DFT results

cubic Ba4Se3O (space group #221) | DFT-PBE (remark: doubtful: the cell and its end members may not have kept one structure) | energy of mixing ΔE_mix (reference states: BaO and BaSe, both in space group Fm-3m): 187.9 meV per atom